Calculated properties

Compound & Space group & experiment & Functional & Energy of formation [eV/atom] \\
\hline
As₂SO₈ & Cc, #9 & - & r²SCAN+rVV10 & -1.17 \\
CdZnAs4 & P21/c & - & r²SCAN+rVV10 & -0.17 \\
Li8TaNb7O24 & R3 & - & DFT (r2SCAN) & -2.81 \\
CaGa₂N₂ & P6̄m2, #187 & - & DFT (r2SCAN) & -0.74 \\
GeTe (germanium monotelluride) & P2₁3, #198 & GeTe (R3m): formation enthalpy = -33.5 kJ/mol & r²SCAN+rVV10 & -0.02 \\
Cs2LiBiO3 & P213 & - & hybrid DFT (HSE06) & -1.39 \\
Y₆WO₁₂ & R3̄, #148 & formation enthalpy = -6694 kJ/mol & DFT (r2SCAN) & -3.63 \\
Ca₃GeN₃ & R3̄, #148 & - & DFT (r2SCAN) & -0.99 \\
V₂O₂ClF & I4/m, #87 & - & r²SCAN+U & -2.43 \\
BaPtGe & P2₁3, #198 & - & DFT (r2SCAN) & -1.02 \\
Hf3Ta2Si3B & P63/mcm & - & DFT (r2SCAN) & -0.84 \\
La₃SbO₃ & C2/c, #15 & - & DFT (r2SCAN) & -3.10 \\
La₃AlO & Pm3̄m, #221 & - & DFT (r2SCAN) & -1.46 \\
BeGa₄S₇ & C2, #5 & - & DFT (r2SCAN) & -0.89 \\
LiSc₂Au & F4̄3m, #216 & - & DFT (r2SCAN) & -0.30 \\
La₄RuN₅ & Immm, #71 & - & r²SCAN+rVV10 & -1.34 \\